Calculated properties

Task: estimate the r2SCAN meta-GGA result for AgI₂In (I4/mcm, #140).
Answer: volume per atom 33.9 A^3/atom

Task: estimate the r2SCAN meta-GGA result for BN₂Ti (C2/c, #15).
Answer: volume per atom 9.2 A^3/atom